Calculated properties

According to r²SCAN, BaSrIr2 (space group Pmc21) has a volume of 29 Å³ per atom.
At the HISS level, HfNbTa (100) (space group I4mm) (8.4 Å film) shows an electronic DOS in a window of about ±0.2 eV centered on the Fermi energy of 0.838 states/eV per atom.
At the r²SCAN level, Hf5NbRu6 (001) (space group Immm) (13.6 Å film) shows a vacuum work function of 4.3 eV.
At the DFT-LDA level, the (100) surface of RbAgInCl6 (space group C2) (6.9 Å film) (remark: doubtful: it includes the strain energy of another functional's geometry) shows a surface energy γ of 0.2 J/m².
According to HSE, GaIr3Y2 (10-10) (space group P63/mmc) (4.7 Å film) (remark: doubtful: the k-mesh, or the interpolation on it, may be too coarse) has a vacuum work function of 3.3 eV.
At the r²SCAN level, neutral Pd on the Cu site (Pd_Cu) in CuNiPd6 (space group C2/m) (32-atom cell) shows an average outward relaxation of the first-neighbor shell around the defect of 0.029 Å and a maximum atomic displacement in the host lattice of 0.035 Å.
At the DFT-LDA level, substitutional In on the S site (In_S) (site 3 of 3) in HfS3 (space group P21/m) (1 in 24) (remark: doubtful) shows a M_tot per cell of 0.306 Bohr magnetons and a max. atomic spin moment ms of 0.052 Bohr magnetons.
At the sX-LDA level, delafossite CuInO2 (space group R-3m) shows a calculated widest band gap in the vicinity of the Fermi level of 1.664 eV and a calculated energy gap between occupied and unoccupied states of 1.664 eV.
At the HSE level, CSi3Sn (11-20) (space group R3m) (5.5 Å film) shows a calculated energy band gap of 0.0 eV.
According to r²SCAN, Pd9PtZn2 (space group P4/mmm) has an electronic DOS in a window of about ±0.4 eV centered on the Fermi energy of 1.051 states/eV per atom.
At the r²SCAN+SOC level, Nb4W3 (010) (space group Cm) (8.0 Å film) shows an electronic DOS in a window of about ±0.2 eV centered on the Fermi energy of 0.920 states/eV per atom.
According to GGA-PBEsol, neutral Sn on the Pd site (Sn_Pd) (11-fold site) in Pd5SeSn (space group P4/mmm) (28-atom cell, from the pure elements) has a formation energy of 0.8 eV.